First-principles data

With r2SCAN, we obtain for monoclinic Sc2Te2O6ClF (No. 6) a mean distance d_avg of the 3 nearest atoms from the Te site of 1.868 Å.
With r2SCAN, we obtain for monoclinic BiAlTe2 (No. 15) a mean distance d_avg of the 3 nearest atoms from the Te site of 2.767 Å.
With rVV10, we obtain for ZrSn2Te6 (C2/m) a mean distance d_avg of the 3 nearest atoms from the Te site of 3.048 Å.
With HSE06, we obtain for monoclinic Ir3Rb2CsTe6 (No. 8) a mean distance d_avg of the 3 nearest atoms from the Te site of 2.692 Å.